{"compound": "trigonal BiInTe", "space_group": "P-3m1", "method": "r2SCANh", "net magnetization [μB/atom]": 0.0}
{"compound": "tetragonal TiMnGa2", "space_group": "P4/mmm", "method": "DFT-r2SCAN", "remark": "the magnetic order is undecided", "net magnetization [μB/atom]": 0.8}
{"compound": "tetragonal ThAsSe", "space_group": "P4/nmm", "method": "r2SCAN+rVV10", "net magnetization [μB/atom]": 0.0}
{"compound": "tetragonal CeZr7O16", "space_group": "P-4m2", "method": "DFT-r2SCAN", "net magnetization [μB/atom]": 0.0}
{"compound": "monoclinic Li4NiFe3(PO4)4", "space_group": "Pm", "method": "r2SCAN+U", "net magnetization [μB/atom]": 0.1}
{"compound": "HfSeS", "space_group": "P3m1", "method": "r2SCAN+rVV10", "net magnetization [μB/atom]": 0.0}
{"compound": "NaSn3Te4", "space_group": "Cmmm", "method": "r2SCAN+rVV10", "net magnetization [μB/atom]": 0.0}
{"compound": "RbInMo2O8", "space_group": "P-3m1", "method": "DFT-r2SCAN", "net magnetization [μB/atom]": 0.0}
{"compound": "orthorhombic Ac4P3Se", "space_group": "Cmmm", "method": "DFT-r2SCAN", "net magnetization [μB/atom]": 0.0}
{"compound": "orthorhombic Rh5Sn", "space_group": "Cmmm", "method": "DFT-r2SCAN", "net magnetization [μB/atom]": 0.0}
{"compound": "Na2Mg2O3", "space_group": "P21/c", "method": "DFT-r2SCAN", "net magnetization [μB/atom]": 0.0}
{"compound": "Sc4In2O9", "space_group": "P-3c1", "method": "DFT-HSE06", "net magnetization [μB/atom]": 0.0}
{"compound": "cubic AgTe3", "space_group": "Im-3m", "method": "r2SCAN+rVV10", "net magnetization [μB/atom]": 0.0}
{"compound": "cubic Zn3BeSe4", "space_group": "P-43m", "method": "DFT-HSE06", "net magnetization [μB/atom]": 0.0}
{"compound": "monoclinic BiScSe3", "space_group": "P21/m", "method": "r2SCAN+rVV10", "net magnetization [μB/atom]": 0.0}
{"compound": "CrGeS3", "space_group": "R-3", "method": "r2SCAN+rVV10", "net magnetization [μB/atom]": 0.0}
{"compound": "tetragonal Sr3Hg2", "space_group": "P4/mbm", "method": "DFT-PBEsol", "net magnetization [μB/atom]": 0.0}
{"compound": "rhombohedral In3Se2", "space_group": "R-3m", "method": "rev-vdW-DF2", "net magnetization [μB/atom]": 0.0}
{"compound": "Au2O(SeO3)2", "space_group": "Pba2", "method": "rev-vdW-DF2", "net magnetization [μB/atom]": 0.0}
{"compound": "trigonal MnCr2O8", "space_group": "P-3", "method": "r2SCAN+U", "remark": "the magnetic order is undecided", "net magnetization [μB/atom]": 0.3}
{"compound": "monoclinic Sr2RhHfO6", "space_group": "C2/m", "method": "DFT-r2SCAN", "net magnetization [μB/atom]": 0.1}
{"compound": "tetragonal Ag2CdSnTe4", "space_group": "I-42m", "method": "DFT-HSE06", "net magnetization [μB/atom]": 0.0}
{"compound": "monoclinic NaBaSbSe3", "space_group": "P21/c", "method": "DFT-HSE06", "net magnetization [μB/atom]": 0.0}
{"compound": "rhombohedral nickel carbide", "method": "DFT-PBEsol", "net magnetization [μB/atom]": 0.0}